Simulation summary

KCdAs (space group P4/nmm), temperature: 300, doping: 20
functional: scattering in proportion to the density of states in r²SCAN with spin-orbit coupling
Seebeck coefficient with 10²⁰ electrons per cm³ at 300 K, with scattering in proportion to the density of states: 10 μV/K
Seebeck coefficient with 10²⁰ holes per cm³ at 300 K, with scattering in proportion to the density of states: 87 μV/K